Calculated properties

crystal & symmetry & theory & result & measured \\
\hline
IrPt₈ & I4/mmm & r²SCAN & volume 15.2 Å³/atom & - \\
Y₂Pt₉Sb & P4/mmm & r²SCAN & σ_abs/V for a small spherical nanoparticle in water at λ = 400–700 nm 9.3 μm²/μm³; σ_abs/V for a small spherical nanoparticle in water at λ = 700–1350 nm 3.9 μm²/μm³ & - \\
PdCuAuZn & F-43m & r²SCAN & calculated electronic band gap E_g with SOC included 0.00 eV & - \\
Sr5Ca2Sn3N2 & Cmmm & r²SCAN & EFG tensor eigenvalue V_zz for Ca -7.88 ×10²¹ V/m²; η of the EFG at Ca 0.10; magnitude of the Ca quadrupole coupling constant 7.77 MHz; highest zero-field quadrupole resonance frequency of the Ca nuclei 1.66 MHz; EFG tensor eigenvalue V_zz for N 1.90 ×10²¹ V/m²; η of the EFG at N 0.10 & - \\
PbS & P6₃mc & r²SCAN+rVV10 & energy above hull (E_hull) 65 meV/atom; cohesive energy 3.70 eV/atom; volumetric mass density 7.36 g/cm^3; formation energy E_f calculated with spin–orbit coupling (SOC) -0.495 eV/atom & PbS (Fm-3m): cohesive energy 574.2 kJ/mol (298 K), formation enthalpy -100.4 kJ/mol (298 K); PbS (phase not stated): density 7500 kg/m³ (cubic) \\
Ag₂HgSiS₄ & Pmn2₁ & GW (G0W0 from r²SCAN) & calculated lowest direct bandgap 1.73 eV; VBM quasiparticle weight Z 0.76; quasiparticle weight at the conduction band minimum 0.79; calculated electronic band gap E_g with SOC included 1.72 eV; calculated direct band gap with SOC 1.72 eV & - \\
PdPtS2 & Pmna & r²SCAN & energy above hull (E_hull) 2 meV/atom; cohesive energy 4.43 eV/atom; volumetric mass density 8.09 g/cm^3; formation energy E_f calculated with spin–orbit coupling (SOC) -0.489 eV/atom & - \\
Bi₅Os₂O₁₂ & C2/m & r²SCAN & conduction-band effective mass 13.00 m_e & - \\
TiV₂Cr & P4/mmm & r²SCAN & interband ε_2 at 0.5 eV 54; interband ε_2 at 0.75 eV 38; interband ε_2 at 1 eV 23; interband ε_2 at 1.25 eV 19; interband ε_2 at 1.5 eV 17; interband ε_2 at 2 eV 19 & - \\
LaAs₅ & P2₁/m & r²SCAN & average QTAIM atomic volume of La 23.2 Å³; average QTAIM atomic volume of As 25.3 Å³ & - \\
Mg₃Rh₂PdIn₃ & P-62m & r²SCAN & formation energy -0.46 eV/atom & - \\
Rb2AgCoO4 & Amm2 & r²SCAN+U & per-atom electron population of the occupied O(2p) states 5.0; centroid of the occupied O 2p PDOS (E_VBM = 0) -2.05 eV & - \\
ordered SrIn₂.₅Ga₁.₅ & P-4m2 & r²SCAN & lightness (L*) 82; a* (CIELAB colour) 1; colour coordinate b* -4; metric chroma C*_ab 5 & - \\
LaNiC & P4₂/mmc & r²SCAN & lightness (L*) 72; a* (CIELAB colour) -5; colour coordinate b* 1; metric chroma C*_ab 5 & - \\
FeTi(PO₄)₂ & P2₁/m & r²SCAN+U & 11 component of the elastic stiffness tensor in Voigt notation 123 GPa; 12 component of the elastic stiffness tensor in Voigt notation 2.0 GPa; 13 component of the elastic stiffness tensor in Voigt notation 54.0 GPa; 22 component of the elastic stiffness tensor in Voigt notation 128 GPa; 23 component of the elastic stiffness tensor in Voigt notation 1.4 GPa; 33 component of the elastic stiffness tensor in Voigt notation 146 GPa & - \\
Rh₃PdB₂ & Pm & r²SCAN & bulk modulus B 233 GPa & - \\
WPd₇Pt₄ & P-1 & r²SCAN & DOS(E_F) 0.92 per eV per atom & - \\
BaCoSb2 & Cmcm & r²SCAN+rVV10 & volumetric mass density 7.02 g/cm^3 & - \\
Ag3IF3 & C2/m & r²SCAN & σ_abs/V for a small spherical nanoparticle in water at λ = 400–700 nm 15 μm²/μm³; σ_abs/V for a small spherical nanoparticle in water at λ = 700–1350 nm 15 μm²/μm³ & - \\
Y₅CuBi₃ & P-62m & r²SCAN+rVV10 & average partial charge on yttrium by Bader partitioning 1.39 e; average partial charge on copper by Bader partitioning -1.34 e; average partial charge on bismuth by Bader partitioning -1.87 e & - \\
La₂Ir₂Sn & Immm & r²SCAN & Fermi-level density of states g(E_F) in the presence of SOC 0.70 per eV per atom & - \\
ordered SnTa₀.₅Nb₀.₅Se₂ & P-6m2 & HSE06 & calculated electronic band gap E_g with SOC included 0.00 eV & - \\
Cu3Ag & P63/mmc & r²SCAN & R at λ = 450 nm 60 %; R at λ = 550 nm 68 %; R at λ = 633 nm 69 %; R at λ = 650 nm 70 % & - \\
Ca₂ZnBiSb & Pmmn & r²SCAN+rVV10 & bulk modulus B 42 GPa & - \\